Computed values

At the MACE-MPA-0 (machine-learned potential) level, CuAu [Pm-3m, no. 221] shows a formation energy of -0.04 eV per atom. Measurements on CuAu (phase not stated) find a formation enthalpy of -4.46 kcal/mol (298.15 K).
According to PBE0, Zn2GeO4 [Cmmm] has a lowest optical phonon at the zone centre (negative if imaginary) of 87.45 cm⁻¹.
According to DFT (PBEsol), AlAg2Au2 [I4/mmm, no. 139] has a resistivity times mean free path, ρλ (in the basal plane) of 9.195 10⁻¹⁶ Ω m², a resistivity times mean free path, ρλ (along c) of 11.86 10⁻¹⁶ Ω m² and a Poisson's ratio (Hill average) of 0.420.
At the r2SCAN meta-GGA level, SnHf3S8 [P2, no. 3] shows a density of 5.707 g/cm³, a mean distance to the nearest neighbour of 2.515 Å, a lattice constant a of 5.764 Å, a lattice constant b of 7.213 Å, a lattice constant c of 6.373 Å and a β of the conventional cell of 90.45 °.
At the TPSS level, L10 VIr [P4/mmm] shows a density of states within about 0.2 eV of the Fermi level of 1.083 states/eV per atom and a mean Fermi velocity of 4.470 10⁵ m/s.
At the r2SCAN meta-GGA level, NiCo4Sc5 [P4/mmm, no. 123] shows a lattice constant a of 3.151 Å, a lattice constant c of 15.62 Å, a density of 5.558 g/cm³ and a mean distance to the nearest neighbour of 2.706 Å.
At the LDA (VWN) level, Ca2Sr2P2S [I4/mmm, no. 139] shows a hole mass (harmonic mean over directions) of 0.382 m_e.
At the TASK level, SnGe4Se2Te3 [Cm] shows a mean electron effective mass of 0.13 electron masses.
At the MACE-MPA-0 (machine-learned potential) level, SnInNi [I4/mmm, no. 139] (keeping the NiAuSn lattice) shows a lowest optical phonon at the zone centre (negative if imaginary) of 73.88 cm⁻¹.
At the DFT (PBEsol) level, NiSi [I4_1/amd, no. 141] shows a density of 6.535 g/cm³, a mean distance to the nearest neighbour of 2.436 Å, a lattice constant a of 3.445 Å, a lattice constant c of 7.433 Å and a mean distance from the Si site to its 12 nearest neighbours of 2.501 Å. In the lab, NiSi (Pnma) shows a density of 5.93 g/cm³.
According to PET-OMAD-S (machine-learned potential), ordered In0.8Al0.2Sb [I-4m2, no. 119] has a shear modulus (Hill average) of 20.95 GPa, a Young's modulus (Hill average) of 54.12 GPa, an elastic constant C11 of 74.59 GPa, an elastic constant C12 of 17.67 GPa, an elastic constant C13 of 35.60 GPa and an elastic constant C33 of 62.99 GPa.
According to PBEsol+SOC, ScRhAu2 [P4/mmm] (remark: doubtful) has a mean Fermi velocity of 4.298 10⁵ m/s.
According to HSE06+BSE, Sn2Ge3SiN8 [R3m] (-1.5% uniaxial strain along [0001]) has a refractive index at 589 nm with excitons of 2.555.
According to HSE12, CuYSTe [R-3m, no. 166] has a lowest optical phonon at the zone centre (negative if imaginary) of 30.88 cm⁻¹.
According to r2SCAN meta-GGA, Zn2AgZr3 [P4/mmm, no. 123] (+1.6% biaxial strain parallel to (001), zero out-of-plane strain) has a calculated band gap of 0.00 eV.
According to PET-OMAD-S (machine-learned potential), AlPdZrLi [F-43m, no. 216] (remark: without LO-TO splitting) has a highest zone-center phonon frequency of 405 cm⁻¹.
At the HSE06 hybrid DFT level, Rb2SCl6 [Fm-3m, no. 225] (+1% uniaxial strain parallel to [111]) shows a calculated band gap of 2.87 eV.
At the HSE06 hybrid DFT level, InB4P4Sb [Imm2, no. 44] shows a density of states within about 0.2 eV of the Fermi level of 0.030 states/eV per atom.
According to r2SCAN meta-GGA, GaAu2Y3 [P4/mmm, no. 123] (+1.5% uniaxial deformation along [100], cell otherwise fixed) (remark: without LO-TO splitting) has a highest zone-center phonon frequency of 167 cm⁻¹.
According to HSE06 hybrid DFT, Cs3RbAuI2Cl [Pm] has a calculated smallest direct gap of 4.080 eV.
At the r2SCAN meta-GGA level, Rb2Te5 [C2/m, no. 12] shows a volume of 40.3 Å³ per atom.
According to DFT (PBEsol), CSi2Ge3 [Imm2, no. 44] (remark: without LO-TO splitting) has a highest zone-center phonon frequency of 644 cm⁻¹.
At the CHGNet 0.3.0 (machine-learned potential) level, antiperovskite Ca3SnO [Pm-3m] (+1.5% biaxial strain in the (111) plane) shows an energy relative to the unstrained cell of 2.722 meV/atom and a mean in-plane stress, positive in tension of 1.276 GPa.
At the HSE06 hybrid DFT level, matlockite-type SrFI shows a calculated band gap of 5.47 eV.